formula & case & functional & remark & O-O bond length [Å] & highest harmonic wavenumber of the defect's atoms, with the host held [cm-1] & mean Bader charge of that O [e] \\
\hline
interstitial oxygen in amorphous indium zinc oxide (In:Zn = 1:1) & charge 0, as a peroxide ion, with O bonded to Zn at 1.96 Å, Zn at 2.09 Å, and O bonded to Zn at 2.06 Å, In at 2.13 Å & r2SCAN meta-GGA & a learned potential made the glass & 1.499 & 854 & -0.71 \\